## Cd₂Hg₂MgZn₃Se₈ in Cm, no. 8
DFT (PBEsol) results
remark: doubtful: it includes the strain energy of another functional's geometry
energy relative to the composition-weighted average of CdHgZn₂Se₄ and CdHgMg₂Se₄ in their Pmm2 forms: 1.687 meV per atom